DFT results

Crystal & Space group & Method & Result \\
\hline
Fr2NaMgF6 & Fm-3m & r²SCAN & magnetization 0.070 T; spin polarization ratio at the Fermi level -100 % \\
Sr4NiRe2O12 & R-3m & r2SCAN+U & magnetization 0.099 T \\
CrSnO$_{4}$ & #14 & r2SCAN+U & magnetization 0.36 T \\
NH$_{4}$CuPO$_{4}$·H$_{2}$O & #14 & r2SCAN+rVV10 & magnetization 0.050 T \\
La$_{4}$RuAu & #15 & r²SCAN & magnetization 0.017 T; spin polarization ratio at the Fermi level 1 % \\
cubic O6 Rh1 Sr2 Ti1 & Fm$\bar{3}$m, #225 & r²SCAN & magnetization 0.097 T; spin polarization ratio at the Fermi level -95 % \\
NaMnZrS$_{3}$ & #63 & r²SCAN & magnetization 0.38 T; spin polarization ratio at the Fermi level -100 % \\
Ni$_{8}$RuS$_{8}$ & #225 & r²SCAN & magnetization 0.11 T; spin polarization ratio at the Fermi level 48 % \\
In$_{2}$NpI$_{4}$Br$_{2}$ & #12 & r2SCAN+rVV10 & magnetization 0.098 T \\
MnAu3Zn2 & P4/mmm & r²SCAN & magnetization 0.53 T; spin polarization ratio at the Fermi level -15 % \\
KAmSe$_{4}$ & #125 & r2SCAN+rVV10 & magnetization 0.43 T; spin polarization ratio at the Fermi level 80 % \\
Ta$_{2}$Co$_{3}$Ga & #194 & r²SCAN & magnetization 0.89 T; spin polarization ratio at the Fermi level 11 % \\
Sc$_{4}$CoNi$_{2}$Rh & #166 & r²SCAN & magnetization 0.15 T; spin polarization ratio at the Fermi level -6 % \\
NiI$_{3}$ & #12 & r2SCAN+U+rVV10 & magnetization 0.16 T; spin polarization ratio at the Fermi level 12 % \\
K$_{3}$Ce$_{2}$PuTe$_{6}$ & #12 & r2SCAN+rVV10 & magnetization 0.18 T \\